crystal & case & functional & remark & result \\
\hline
amorphous InGaZnO4 & Ga atom (bonded to 5 O; 3.80 Å from the defect) at an O vacancy holding one H (charge +1; as H on metal; the missing O was bonded to 2 In and 1 Ga; nearest metals Ga at 1.8 Å, In at 2.2 Å, In at 3.0 Å, Ga at 3.7 Å and Ga at 3.7 Å) & HSE06 on r2SCAN geometries & such values missed their lab check; a learned potential made the glass & quadrupole coupling C_Q of ⁷¹Ga 14.5 MHz \\
a-InGaZnO (In:Ga:Zn = 1:2:1) & Ga atom (bonded to 5 O; 3.95 Å from the defect) at interstitial H (charge +1; as a hydroxyl; nearest metals Zn at 2.4 Å, In at 2.6 Å, In at 2.6 Å, Ga at 2.9 Å and Ga at 3.0 Å) & LAK on r2SCAN geometries & such values missed their lab check; a learned potential made the glass & quadrupole coupling C_Q of ⁷¹Ga -29.0 MHz \\
a-InGaZnO (In:Ga:Zn = 1:3:2) & Ga atom (bonded to 4 O at 1.79 to 1.93 Å), defect-free, quenched sample 2 & HSE06 on r2SCAN geometries & such values missed their lab check; a learned potential made the glass & quadrupole coupling C_Q of ⁷¹Ga -23.2 MHz \\
amorphous In-Ga-Zn oxide (In:Ga:Zn = 2:3:1) & Ga atom (bonded to 4 O; 3.69 Å from the defect) at an O vacancy holding one H (charge +1; as H on metal; the missing O was bonded to 1 In and 2 Ga; nearest metals Ga at 1.8 Å, In at 2.2 Å, Ga at 2.9 Å, Ga at 3.4 Å and Ga at 3.6 Å) & LAK on r2SCAN geometries & such values missed their lab check; a learned potential made the glass; includes a lasting rearrangement of the glass & quadrupole coupling C_Q of ⁷¹Ga -25.7 MHz \\
non-crystalline In-Ga oxide of metal composition In:Ga = 1:5 & Ga atom (bonded to 4 O at 1.84 to 1.94 Å), defect-free, quenched sample 2 & r2SCAN with semicore states & such values missed their lab check; a learned potential made the glass & quadrupole coupling C_Q of ⁷¹Ga 13.9 MHz \\
amorphous Ga2O3 & Ga atom (bonded to 4 O; 3.77 Å from the defect) at an O vacancy (charge +2; the missing O was bonded to 3 Ga; nearest metals Ga at 1.7 Å, Ga at 2.0 Å, Ga at 2.0 Å, Ga at 3.0 Å and Ga at 3.5 Å) & r2SCAN & such values missed their lab check; a learned potential made the glass; includes a lasting rearrangement of the glass; the sign means little, as η is near 1 & quadrupole coupling C_Q of ⁷¹Ga 2.7 MHz; field-gradient asymmetry η 0.90 \\
a-InGaZnO (In:Ga:Zn = 4:2:3) & Ga atom (bonded to 4 O at 1.81 to 1.87 Å), defect-free, quenched sample 6 & HSE06 on r2SCAN geometries & such values missed their lab check; a learned potential made the glass & quadrupole coupling C_Q of ⁷¹Ga 13.1 MHz \\
amorphous In-Ga-Zn oxide (In:Ga:Zn = 1:1:2) & Ga atom (bonded to 4 O; 3.70 Å from the defect) at an O vacancy holding one H (charge +1; as H on metal; the missing O was bonded to 2 Ga and 1 Zn; nearest metals Ga at 1.8 Å, Ga at 2.1 Å, Ga at 3.2 Å, Zn at 3.4 Å and Zn at 3.4 Å) & HSE06 on r2SCAN geometries & such values missed their lab check; a learned potential made the glass; includes a lasting rearrangement of the glass & quadrupole coupling C_Q of ⁷¹Ga 10.5 MHz \\
a-InGaZnO (In:Ga:Zn = 3:1:1) & Ga atom (bonded to 5 O; 3.74 Å from the defect) at interstitial H (charge -1; as H on metal; nearest metals In at 1.9 Å, In at 1.9 Å, Ga at 2.7 Å, Zn at 3.0 Å and Zn at 3.0 Å) & LAK on r2SCAN geometries & such values missed their lab check; a learned potential made the glass; usually not the lowest form at this charge; includes a lasting rearrangement of the glass & quadrupole coupling C_Q of ⁷¹Ga 15.5 MHz \\